First-principles data

VAl [P21/m]
functional: r²SCAN
average volume per atom: 14 Å^3/atom

Ni2CuSn [I4/mmm], -2% biaxial strain in the (001) plane
functional: WC
computed band gap Eg: 0.0 eV